DFT results

When the Au-Ag-Bi compound AuAg14Bi (space group Amm2) is calculated with BLYP, the density of states within about 0.4 eV of the Fermi level is 0.290 states/eV per atom.
We ran DFT-HSE06 on the Sc-Ni-In compound ScNi9In2 (space group C2/m) (remark: doubtful: the cell isn't fully relaxed) and found that its density of states within about 0.4 eV of the Fermi level is 0.363 states/eV per atom, its spin polarisation near the Fermi level is -22.67 % and its largest spin moment on one atom is 0.845 μB.
We ran DFT-r2SCAN on Al substituting for Ga in Mg14InGa (space group P4/mmm) (1 in 4) (remark: doubtful) and found that its density of states within about 0.4 eV of the Fermi level is 0.349 states/eV per atom.
We ran DFT-HSE06 on the platinum nickel germanide PtNi3Ge2 (space group P4mm) and found that its density of states within about 0.4 eV of the Fermi level is 0.172 states/eV per atom.
We ran HISS on the point defect Zr_Hf (site 1 of 2) in hafnium niobium carbide Hf4NbC5 (space group C2/m) (1 out of 12) and found that its density of states within about 0.4 eV of the Fermi level is 0.143 states/eV per atom.
We ran DFT-r2SCAN on the neutral point defect Ag_Zn (next to 12 Zn) in Hf-Ag-Zn compound HfAgZn14 (space group Amm2) (32 atoms per supercell) and found that its density of states within about 0.4 eV of the Fermi level is 0.277 states/eV per atom.
When the point defect Zn_W (8-fold site) in tungsten arsenide W2As3 (space group C2/m) (1 out of 12) is calculated with vdW-DF2, the density of states within about 0.4 eV of the Fermi level is 0.415 states/eV per atom.
We ran DFT-r2SCAN on the point defect Nb_Ti in titanium indium nitride Ti2InN (space group P63/mmc) (1 out of 16) and found that its density of states within about 0.4 eV of the Fermi level is 0.501 states/eV per atom.
When a neutral O interstitial in Ti5Ta2Pd (space group Fmm2) (32-atom cell) is calculated with DFT-HSE06, the density of states within about 0.4 eV of the Fermi level is 0.809 states/eV per atom.
When the point defect Cd_Mg (site 1 of 4) in Mg-In-Al compound Mg9In2Al (space group P4/mmm) (1 out of 36) is calculated with HSE12, the density of states within about 0.4 eV of the Fermi level is 0.327 states/eV per atom.
We ran DFT-r2SCAN on the point defect Pd_Ni (site 1 of 5) in Ta-Ni-Ga compound TaNi14Ga (space group P4/mmm) (1 out of 28) and found that its density of states within about 0.4 eV of the Fermi level is 0.991 states/eV per atom, its spin polarisation near the Fermi level is -61.50 %, its net spin moment of the cell is 12.36 μB and its largest spin moment on one atom is 0.951 μB.
When the neutral point defect V_W in Nb-W compound Nb3W (space group R-3m) (32 atoms per supercell) is calculated with HSE03, the density of states within about 0.4 eV of the Fermi level is 0.986 states/eV per atom.
When substitutional vanadium on the titanium site (next to 2 Al, 12 Co and 2 Ti) in Ti-Ta-Co-Al compound Ti2TaCo8Al (space group Pmm2) (1 out of 4) is calculated with DFT-r2SCAN (remark: doubtful), the density of states within about 0.4 eV of the Fermi level is 0.987 states/eV per atom, the spin polarisation near the Fermi level is -21.10 %, the net spin moment of the cell is 22.15 μB and the largest spin moment on one atom is 1.612 μB.
When the Ni-Ag-In compound NiAg3In6 (space group P3m1) is calculated with TM, the density of states within about 0.4 eV of the Fermi level is 0.363 states/eV per atom.
We ran DFT-r2SCAN on the point defect Ni_Co in cobalt palladium silicide CoPd3Si4 (space group Pm) (1 out of 4) and found that its density of states within about 0.4 eV of the Fermi level is 0.258 states/eV per atom.
We ran DFT-HSE06 on Yb3Si5 (space group P31m) and found that its density of states within about 0.4 eV of the Fermi level is 0.380 states/eV per atom.